Crystal	Symmetry	Case	Theory	Remark	Result
the reaction CCHCH(C)O* → CCHCHO* + C* on Ir(111)	-	-	r2SCAN+rVV10//rev-vdW-DF2	not checked against measurements	reaction energy (each species adsorbed separately) -0.94 eV
Cl-doped amorphous In-Zn-O (one Cl_O, In:Zn = 1:3)	-	where the host O atom was bonded to In at 2.08, 2.11 and 2.35 Å and to Zn at 2.15 Å	r2SCAN	a learned potential made the glass; not checked against measurements; one site in one model	reaction energy of filling the O vacancy (negative if favourable) (from ½Cl2, charge 0 when empty and +1 when filled, Fermi level at the conduction band minimum) -1.60 eV; reaction energy of filling the O vacancy (negative if favourable) (from ½Cl2, charge +2 when empty and +1 when filled, Fermi level at the conduction band minimum) -0.64 eV
H-passivated 2×1 Si(100) surface with each dimer atom capped by a single H	-	one impact of a neutral 25 eV Ar atom, incident along the normal, on a line that passes 0.35 Å from H 1.4 Å above the top and 0.28 Å from Si at the top, slab at 0 K	r2SCAN molecular dynamics	not checked against measurements; one trajectory, not a mean	kinetic energy of the reflected Ar 0.80 eV; share of its energy that the reflected Ar keeps 3.2 %; exit angle of the reflected Ar (from the normal) 30 degrees; scattering angle of the reflected Ar (from its incident direction) 150 degrees
CaF2	Fm-3m, cubic	fluorine monovacancy complexed with substitutional oxygen on the fluorine site (V_F–O_F), charge 0, atom: O with 4 Ca at 2.21 to 2.29 Å and 4 F at 2.85 Å, part of the defect	HSE06 ΔSCF on r2SCAN geometries	such values missed their lab check	core-level O 1s binding-energy shift (relative to O on F's site at charge -1) 0.70 eV